DFT results

According to r2SCAN meta-GGA, orthorhombic Hf2NiYN4 [Cmcm] has a n(Y 4d) per atom summed over filled states of 1.5, a barycentre of the filled part of the Y 4d band referenced to the Fermi energy of -3.69 eV, a n(Ni 3d) per atom summed over filled states of 8.5, a barycentre of the filled part of the Ni 3d band referenced to the Fermi energy of -2.42 eV, a n(Hf 5d) per atom summed over filled states of 2.1 and a barycentre of the filled part of the Hf 5d band referenced to the Fermi energy of -4.11 eV.
According to r2SCAN meta-GGA, trigonal Al2Ti4CO [P-3m1] has a n(Ti 3d) per atom summed over filled states of 2.8, a barycentre of the filled part of the Ti 3d band referenced to the Fermi energy of -2.13 eV, a n(Al 3p) per atom summed over filled states of 2.3, a barycentre of the filled part of the Al 3p band referenced to the Fermi energy of -2.87 eV, a n(C 2p) per atom summed over filled states of 3.3 and a barycentre of the filled part of the C 2p band referenced to the Fermi energy of -3.49 eV.
At the r2SCAN meta-GGA level, triclinic Ca3K2Si3O10 [P-1] shows a n(K 3p) per atom summed over filled states of 6.0, a K 3p-band center vs. VBM (occupied states) of -12.05 eV, a n(Si 3p) per atom summed over filled states of 0.9, a Si 3p-band center vs. VBM (occupied states) of -4.21 eV, a n(O 2p) per atom summed over filled states of 5.3 and an O 2p-band center vs. VBM (occupied states) of -2.51 eV.
According to r2SCAN meta-GGA, Ag4Au4In3 [Immm] has a n(In 5p) per atom summed over filled states of 2.3 and a barycentre of the filled part of the In 5p band referenced to the Fermi energy of -3.95 eV.
According to r2SCAN meta-GGA, orthorhombic RuZnTlF6 [Imma] has a n(Ru 4d) per atom summed over filled states of 6.0, a Ru 4d-band center vs. VBM (occupied states) of -2.42 eV, a n(F 2p) per atom summed over filled states of 5.6 and a F 2p-band center vs. VBM (occupied states) of -5.62 eV.
According to r2SCAN meta-GGA, orthorhombic InAuTi4 [Cmmm] has a n(Ti 3d) per atom summed over filled states of 2.9, a barycentre of the filled part of the Ti 3d band referenced to the Fermi energy of -1.29 eV, a n(Au 5d) per atom summed over filled states of 9.5, a barycentre of the filled part of the Au 5d band referenced to the Fermi energy of -5.16 eV, a n(In 5s) per atom summed over filled states of 1.3 and a barycentre of the filled part of the In 5s band referenced to the Fermi energy of -6.19 eV.
According to r2SCAN meta-GGA, tetragonal SnIn3 [I4/mmm] has a n(Sn 5p) per atom summed over filled states of 2.3 and a barycentre of the filled part of the Sn 5p band referenced to the Fermi energy of -3.09 eV.
At the r2SCAN meta-GGA level, monoclinic Ru2La2Ge2C [C2/m] shows a n(Ge 4s) per atom summed over filled states of 1.4, a barycentre of the filled part of the Ge 4s band referenced to the Fermi energy of -8.88 eV, a n(Ge 4p) per atom summed over filled states of 2.8, a barycentre of the filled part of the Ge 4p band referenced to the Fermi energy of -2.85 eV, a n(C 2p) per atom summed over filled states of 2.9 and a barycentre of the filled part of the C 2p band referenced to the Fermi energy of -4.19 eV.
According to r2SCAN+U, orthorhombic NaFeSe2O6 [Pnma] has a n(Fe 3d) per atom summed over filled states of 5.6, a Fe 3d-band center vs. VBM (occupied states) of -5.86 eV, a n(Se 4p) per atom summed over filled states of 2.1, a Se 4p-band center vs. VBM (occupied states) of -4.89 eV, a n(O 2p) per atom summed over filled states of 5.0 and an O 2p-band center vs. VBM (occupied states) of -2.77 eV.
At the r2SCAN meta-GGA level, orthorhombic AgLiS [Cmme] shows a n(Ag 4d) per atom summed over filled states of 9.8, an Ag 4d-band center vs. VBM (occupied states) of -3.70 eV, a n(S 3p) per atom summed over filled states of 5.2 and a S 3p-band center vs. VBM (occupied states) of -2.54 eV.
At the r2SCAN meta-GGA level, AgRhS2 [R3m] shows a n(Ag 4d) per atom summed over filled states of 9.8, an Ag 4d-band center vs. VBM (occupied states) of -3.68 eV, a n(Rh 4d) per atom summed over filled states of 7.8, a Rh 4d-band center vs. VBM (occupied states) of -2.55 eV, a n(S 3p) per atom summed over filled states of 4.5 and a S 3p-band center vs. VBM (occupied states) of -3.73 eV.
According to r2SCAN meta-GGA, rhombohedral Mn4MgS8 [R-3m] has a n(Mn 3d) per atom summed over filled states of 5.2, a barycentre of the filled part of the Mn 3d band referenced to the Fermi energy of -3.83 eV, a n(S 3p) per atom summed over filled states of 4.8 and a barycentre of the filled part of the S 3p band referenced to the Fermi energy of -3.63 eV.